Task: estimate the r²SCAN on r²SCAN+rVV10 geometries result for Sr substituting for Hf at the 180° domain wall on (010) in ferroelectric orthorhombic (Pca2_1) HfO₂ (opposite tetragonal-mode signs in the two domains, no polar-layer offset (locally Pbca), q = -2, defect at nonpolar parent coordinates (0, 0, 0), 53 Å² of DW per defect, DW motion with O crossing the cation plane) (remark: not checked against measurements; uncorrected for its images' field, which can attract the wall).
Answer: barrier for the wall to step through the defect (easier direction) 0.890 eV, barrier for the wall to step through the defect (harder direction) 0.972 eV, highest overall climb for the wall to pass the defect (easier direction) 1.006 eV and highest overall climb for the wall to pass the defect (harder direction) 1.114 eV

Task: estimate the LDA on r²SCAN+rVV10 geometries result for wurtzite AlN with Cd replacing Al at the 180° domain wall on (10-10) (IDB* zigzag wall, q = -1, 93 Å² of wall per defect, wall kept planar as it moves) (remark: not checked against measurements; uncorrected for its images' field, which can attract the wall).
Answer: barrier for the wall to step through the defect (easier direction) 3.113 eV, barrier for the wall to step through the defect (harder direction) 3.397 eV, highest overall climb for the wall to pass the defect (easier direction) 3.377 eV and highest overall climb for the wall to pass the defect (harder direction) 3.416 eV